NaHgF3 (space group R3c), neutral Na vacancy, 40-atom cell, from the pure elements; PBEsol; formation enthalpy 5.30 eV